(110) face of molybdenum with 0.5 monolayer of atomic oxygen in a (2×1) superstructure on threefold-coordinated hollow sites, reaction MoO2Cl2 → MoO2Cl* + Cl* (dissociative adsorption), slab model with a 1.12 nm² lateral cell by r2SCAN+rVV10 (remark: not checked against measurements) -> product energy referenced to the separated reactants, at the energetically preferred site found -2.86 eV
wurtzite GaN (space group P63mc), F on N's site next to Sc on Ga's site, in its lowest form at each charge by DFT-HSE06 (remark: not checked against measurements) -> algebraically smallest eigenvalue of Pij, the elastic dipole tensor, in the 0 charge state (positive if the crystal expands) 9.3 eV, P2 (q = 0), elastic dipole tensor eigenvalue with P1 ≤ P2 ≤ P3 (positive for expansion) 11.1 eV, P1 in the 0 charge state (elastic dipole principal values ordered P1 ≥ P2 ≥ P3, positive for dilatation of the crystal) 15.9 eV